Calculated properties

Calculations on a Mo0.75W0.25Se2/WSe2 van der Waals heterostructure with r2SCAN+rVV10 yield an E_b of 17.43 meV/Å^2, a vdW gap width of 3.538 Å and an interface dipole Δ of 0.037 eV. Calculations on a tetragonal AlInP2(112) [zincblende (110)]/orthorhombic MgGeN2(010) junction with r2SCAN+rVV10 with HSE06 band edges yield a VBO (AlInP2 − MgGeN2) of 1.42 eV and a CBO (AlInP2 − MgGeN2) of -0.56 eV. Calculations on the InAlP2(001)–Sr5Ge3 interface with r²SCAN yield an interface energy per unit area of -0.91 J/m2. Calculations on a tetragonal CuGaS2(101)/tetragonal AlInP2(100) [zincblende (110)] junction with r2SCAN+rVV10 with HSE06 band edges yield a VBO (CuGaS2 − AlInP2) of 0.01 eV and a CBO (CuGaS2 − AlInP2) of 0.01 eV. Calculations on amorphous Hf0.6Si0.4O2 on monolayer WSe2 with dielectric-dependent PBE0 (remark: a learned potential made the glass; this method failed its lab check) yield a calculated gate dielectric bandgap of 7.370 eV. Calculations on the 6H-SiC(000-1)–ErAs interface with r²SCAN yield an interface energy per unit area of 2.52 J/m2. Calculations on the Ge(100)–WN interface with r2SCAN with HSE06 band edges (remark: this method failed its lab check) yield an n-type Schottky barrier height of 0.55 eV and a p-type Schottky barrier height of 0.10 eV. With r2SCAN+rVV10 with HSE06 band edges, we obtain for antiperovskite Ti3AlN(111) deposited on hexagonal Ba4Ta2O9(0001) (remark: this method failed a lab check: a barrier's change between two metals on one substrate) an n-type Schottky barrier height of 4.72 eV and a p-type Schottky barrier height of 0.88 eV. Calculations on the Ba(110)–Sr-terminated SrHfO3(010) interface with r2SCAN+rVV10 with HSE06 band edges yield an n-type Schottky barrier height of 1.09 eV. Calculations on crystalline OsRu on an a-Al2O3 substrate, with 4.5 interfacial O atoms per nm² with r2SCAN with HSE06 band edges (remark: a learned potential made the glass; doubtful) yield a p-type Schottky barrier height of 3.324 eV. Calculations on orthorhombic LaOS(110) deposited on hexagonal CaAgP(0001) with r2SCAN+rVV10 yield a work of interfacial separation of 1.54 J/m2, a shortest distance across the interface of 2.15 Å and an interface dipole Δ of 0.17 eV. With r²SCAN, we obtain for the Ge/Si(001) heterostructure with an interfacial Ge or Si atom replaced by P (0.84×10¹⁴ per cm²) a segregation energy from bulk Si of 0.04 eV and a segregation energy from bulk Ge of -0.25 eV.